Simulation summary

## Hf2CuSb3 [P-4m2], r2SCAN structure
LAK results
ballistic-limit conductance per cross-sectional area, current crossing the (001) plane: 0.257 ×10¹⁵ S/m²
ballistic-limit conductance per cross-sectional area, current crossing the (100) plane: 0.496 ×10¹⁵ S/m²
ballistic-limit conductance per cross-sectional area, current crossing the (110) plane: 0.461 ×10¹⁵ S/m²
ballistic-limit conductance per cross-sectional area, current crossing the (101) plane: 0.468 ×10¹⁵ S/m²
ballistic-limit conductance per cross-sectional area, current crossing the (111) plane: 0.451 ×10¹⁵ S/m²

## La7Ni3 [No. 186], r2SCAN-relaxed structure
r2SCAN with spin–orbit coupling results
ballistic-limit conductance per cross-sectional area, current crossing the (0001) plane: 0.277 ×10¹⁵ S/m²
ballistic-limit conductance per cross-sectional area, current crossing the (10-10) plane: 0.208 ×10¹⁵ S/m²
ballistic-limit conductance per cross-sectional area, current crossing the (11-20) plane: 0.211 ×10¹⁵ S/m²
ballistic-limit conductance per cross-sectional area, current crossing the (10-11) plane: 0.254 ×10¹⁵ S/m²

## BaAl2Si2 [No. 63], geometry optimized at the r²SCAN level, axis convention a < c < b
LAK results
ballistic-limit conductance per cross-sectional area, current crossing the (001) plane: 0.0804 ×10¹⁵ S/m²
ballistic-limit conductance per cross-sectional area, current crossing the (100) plane: 0.125 ×10¹⁵ S/m²
ballistic-limit conductance per cross-sectional area, current crossing the (010) plane: 0.112 ×10¹⁵ S/m²
ballistic-limit conductance per cross-sectional area, current crossing the (110) plane: 0.125 ×10¹⁵ S/m²
ballistic-limit conductance per cross-sectional area, current crossing the (101) plane: 0.120 ×10¹⁵ S/m²
ballistic-limit conductance per cross-sectional area, current crossing the (011) plane: 0.0959 ×10¹⁵ S/m²

## L12 TaIr3, r2SCAN-relaxed structure
LAK results
ballistic-limit conductance per cross-sectional area, current crossing the (001) plane: 0.529 ×10¹⁵ S/m²
ballistic-limit conductance per cross-sectional area, current crossing the (110) plane: 0.502 ×10¹⁵ S/m²
ballistic-limit conductance per cross-sectional area, current crossing the (111) plane: 0.512 ×10¹⁵ S/m²

## BaPt2Cd4 [No. 136], r2SCAN-relaxed structure
DFT (r2SCAN) results
ballistic-limit conductance per cross-sectional area, current crossing the (001) plane: 0.475 ×10¹⁵ S/m²
ballistic-limit conductance per cross-sectional area, current crossing the (100) plane: 0.366 ×10¹⁵ S/m²
ballistic-limit conductance per cross-sectional area, current crossing the (110) plane: 0.378 ×10¹⁵ S/m²
ballistic-limit conductance per cross-sectional area, current crossing the (101) plane: 0.482 ×10¹⁵ S/m²
ballistic-limit conductance per cross-sectional area, current crossing the (111) plane: 0.474 ×10¹⁵ S/m²

## SrPb [No. 63], r²SCAN meta-GGA geometry, axes labelled b, a, c from longest to shortest
r2SCAN with spin–orbit coupling results
ballistic-limit conductance per cross-sectional area, current crossing the (001) plane: 0.224 ×10¹⁵ S/m²
ballistic-limit conductance per cross-sectional area, current crossing the (100) plane: 0.179 ×10¹⁵ S/m²
ballistic-limit conductance per cross-sectional area, current crossing the (010) plane: 0.129 ×10¹⁵ S/m²
ballistic-limit conductance per cross-sectional area, current crossing the (110) plane: 0.184 ×10¹⁵ S/m²
ballistic-limit conductance per cross-sectional area, current crossing the (101) plane: 0.217 ×10¹⁵ S/m²
ballistic-limit conductance per cross-sectional area, current crossing the (011) plane: 0.215 ×10¹⁵ S/m²

## BaRu2Ge2 [No. 70], r2SCAN-relaxed structure, a < b < c
LAK results
ballistic-limit conductance per cross-sectional area, current crossing the (001) plane: 0.0838 ×10¹⁵ S/m²
ballistic-limit conductance per cross-sectional area, current crossing the (100) plane: 0.135 ×10¹⁵ S/m²
ballistic-limit conductance per cross-sectional area, current crossing the (010) plane: 0.172 ×10¹⁵ S/m²
ballistic-limit conductance per cross-sectional area, current crossing the (110) plane: 0.139 ×10¹⁵ S/m²
ballistic-limit conductance per cross-sectional area, current crossing the (101) plane: 0.126 ×10¹⁵ S/m²
ballistic-limit conductance per cross-sectional area, current crossing the (011) plane: 0.143 ×10¹⁵ S/m²

## LuCd2 [No. 191], r2SCAN-relaxed structure
DFT (PBEsol) results
remark: the lattice has imaginary phonons at 295 K in one or more functionals
ballistic-limit conductance per cross-sectional area, current crossing the (0001) plane: 0.831 ×10¹⁵ S/m²
ballistic-limit conductance per cross-sectional area, current crossing the (10-10) plane: 0.589 ×10¹⁵ S/m²
ballistic-limit conductance per cross-sectional area, current crossing the (11-20) plane: 0.606 ×10¹⁵ S/m²
ballistic-limit conductance per cross-sectional area, current crossing the (10-11) plane: 0.805 ×10¹⁵ S/m²

## CaCu2Si2 [I4/mmm]
TASK results
remark: not checked against measurements
ballistic-limit conductance per cross-sectional area, current crossing the (001) plane: 0.666 ×10¹⁵ S/m²
ballistic-limit conductance per cross-sectional area, current crossing the (100) plane: 0.562 ×10¹⁵ S/m²
ballistic-limit conductance per cross-sectional area, current crossing the (110) plane: 0.552 ×10¹⁵ S/m²
ballistic-limit conductance per cross-sectional area, current crossing the (101) plane: 0.588 ×10¹⁵ S/m²
ballistic-limit conductance per cross-sectional area, current crossing the (111) plane: 0.565 ×10¹⁵ S/m²
orientation-averaged ballistic conductance per unit area: 0.604 ×10¹⁵ S/m²

## CaAuBi [F-43m], r2SCAN structure
r2SCAN with spin–orbit coupling results
remark: without dispersion, so weakly bound layers or chains may lie too far apart
ballistic-limit conductance per cross-sectional area, current crossing the (001) plane: 0.0814 ×10¹⁵ S/m²
ballistic-limit conductance per cross-sectional area, current crossing the (110) plane: 0.0845 ×10¹⁵ S/m²
ballistic-limit conductance per cross-sectional area, current crossing the (111) plane: 0.0835 ×10¹⁵ S/m²

## Y3Ru [No. 62], r²SCAN meta-GGA geometry, axes labelled b, a, c from longest to shortest
DFT (PBEsol) results
ballistic-limit conductance per cross-sectional area, current crossing the (111) plane: 0.213 ×10¹⁵ S/m²

## YCoGe2 [No. 63], r²SCAN meta-GGA geometry, axes labelled b, a, c from longest to shortest
hybrid DFT (HSE06) results
ballistic-limit conductance per cross-sectional area, current crossing the (111) plane: 0.638 ×10¹⁵ S/m²

## D022 TaPd3 [I4/mmm], r2SCAN structure
DFT (r2SCAN) results
ballistic-limit conductance per cross-sectional area, current crossing the (001) plane: 0.449 ×10¹⁵ S/m²
ballistic-limit conductance per cross-sectional area, current crossing the (100) plane: 0.505 ×10¹⁵ S/m²
ballistic-limit conductance per cross-sectional area, current crossing the (110) plane: 0.545 ×10¹⁵ S/m²
ballistic-limit conductance per cross-sectional area, current crossing the (101) plane: 0.492 ×10¹⁵ S/m²
ballistic-limit conductance per cross-sectional area, current crossing the (111) plane: 0.533 ×10¹⁵ S/m²

## ScOsB2 [No. 62], r²SCAN meta-GGA geometry, axes labelled c, a, b from longest to shortest
LAK results
ballistic-limit conductance per cross-sectional area, current crossing the (001) plane: 0.228 ×10¹⁵ S/m²
ballistic-limit conductance per cross-sectional area, current crossing the (100) plane: 0.250 ×10¹⁵ S/m²
ballistic-limit conductance per cross-sectional area, current crossing the (010) plane: 0.230 ×10¹⁵ S/m²
ballistic-limit conductance per cross-sectional area, current crossing the (110) plane: 0.246 ×10¹⁵ S/m²
ballistic-limit conductance per cross-sectional area, current crossing the (101) plane: 0.235 ×10¹⁵ S/m²
ballistic-limit conductance per cross-sectional area, current crossing the (011) plane: 0.225 ×10¹⁵ S/m²

## W2NiB2 [No. 71], r2SCAN-relaxed structure, a < b < c
hybrid DFT (HSE06) results
ballistic-limit conductance per cross-sectional area, current crossing the (001) plane: 0.390 ×10¹⁵ S/m²
ballistic-limit conductance per cross-sectional area, current crossing the (100) plane: 0.411 ×10¹⁵ S/m²
ballistic-limit conductance per cross-sectional area, current crossing the (010) plane: 0.370 ×10¹⁵ S/m²
ballistic-limit conductance per cross-sectional area, current crossing the (110) plane: 0.401 ×10¹⁵ S/m²
ballistic-limit conductance per cross-sectional area, current crossing the (101) plane: 0.404 ×10¹⁵ S/m²
ballistic-limit conductance per cross-sectional area, current crossing the (011) plane: 0.374 ×10¹⁵ S/m²

## Li2PdGa [No. 216], r2SCAN-relaxed structure
LAK results
ballistic-limit conductance per cross-sectional area, current crossing the (001) plane: 0.943 ×10¹⁵ S/m²
ballistic-limit conductance per cross-sectional area, current crossing the (110) plane: 0.897 ×10¹⁵ S/m²
ballistic-limit conductance per cross-sectional area, current crossing the (111) plane: 0.915 ×10¹⁵ S/m²

## Nb4AlC3 MAX phase, r2SCAN-relaxed structure
DFT (PBEsol) results
ballistic-limit conductance per cross-sectional area, current crossing the (0001) plane: 0.234 ×10¹⁵ S/m²
ballistic-limit conductance per cross-sectional area, current crossing the (10-10) plane: 0.369 ×10¹⁵ S/m²
ballistic-limit conductance per cross-sectional area, current crossing the (11-20) plane: 0.376 ×10¹⁵ S/m²
ballistic-limit conductance per cross-sectional area, current crossing the (10-11) plane: 0.369 ×10¹⁵ S/m²

## Sr3Hg2 [P4/mbm], r2SCAN structure
DFT (PBEsol) results
remark: a lower, magnetic state may exist
ballistic-limit conductance per cross-sectional area, current crossing the (001) plane: 0.316 ×10¹⁵ S/m²
ballistic-limit conductance per cross-sectional area, current crossing the (100) plane: 0.244 ×10¹⁵ S/m²
ballistic-limit conductance per cross-sectional area, current crossing the (110) plane: 0.270 ×10¹⁵ S/m²
ballistic-limit conductance per cross-sectional area, current crossing the (101) plane: 0.326 ×10¹⁵ S/m²
ballistic-limit conductance per cross-sectional area, current crossing the (111) plane: 0.333 ×10¹⁵ S/m²

## HfAs2 [No. 62], r²SCAN meta-GGA geometry, axes labelled c, a, b from longest to shortest
hybrid DFT (HSE06) results
ballistic-limit conductance per cross-sectional area, current crossing the (111) plane: 0.0665 ×10¹⁵ S/m²

## Cu3Au-type VIr3, r2SCAN-relaxed structure
DFT (PBEsol) results
ballistic-limit conductance per cross-sectional area, current crossing the (001) plane: 0.740 ×10¹⁵ S/m²
ballistic-limit conductance per cross-sectional area, current crossing the (110) plane: 0.714 ×10¹⁵ S/m²
ballistic-limit conductance per cross-sectional area, current crossing the (111) plane: 0.729 ×10¹⁵ S/m²

## Pt3Al [P4/mbm], r2SCAN structure
DFT (PBEsol) results
ballistic-limit conductance per cross-sectional area, current crossing the (001) plane: 0.408 ×10¹⁵ S/m²
ballistic-limit conductance per cross-sectional area, current crossing the (100) plane: 0.543 ×10¹⁵ S/m²
ballistic-limit conductance per cross-sectional area, current crossing the (110) plane: 0.546 ×10¹⁵ S/m²
ballistic-limit conductance per cross-sectional area, current crossing the (101) plane: 0.525 ×10¹⁵ S/m²
ballistic-limit conductance per cross-sectional area, current crossing the (111) plane: 0.529 ×10¹⁵ S/m²

## CaPd5 [No. 191]
hybrid DFT (HSE06) results
remark: not checked against measurements; this method has a lower state, which isn't used
ballistic-limit conductance per cross-sectional area, current crossing the (0001) plane: 0.848 ×10¹⁵ S/m²
ballistic-limit conductance per cross-sectional area, current crossing the (10-10) plane: 0.575 ×10¹⁵ S/m²
ballistic-limit conductance per cross-sectional area, current crossing the (11-20) plane: 0.582 ×10¹⁵ S/m²
ballistic-limit conductance per cross-sectional area, current crossing the (10-11) plane: 0.809 ×10¹⁵ S/m²
orientation-averaged ballistic conductance per unit area: 0.728 ×10¹⁵ S/m²

## Ba7Al4Ge9 [No. 42], r²SCAN meta-GGA geometry, axes labelled b, a, c from longest to shortest
DFT (r2SCAN) results
ballistic-limit conductance per cross-sectional area, current crossing the (111) plane: 0.145 ×10¹⁵ S/m²

## D03 Cu3Al
TASK results
remark: not checked against measurements; the lattice has imaginary phonons at 295 K in one or more functionals
ballistic-limit conductance per cross-sectional area, current crossing the (001) plane: 1.02 ×10¹⁵ S/m²
ballistic-limit conductance per cross-sectional area, current crossing the (110) plane: 1.01 ×10¹⁵ S/m²
ballistic-limit conductance per cross-sectional area, current crossing the (111) plane: 1.07 ×10¹⁵ S/m²
orientation-averaged ballistic conductance per unit area: 1.04 ×10¹⁵ S/m²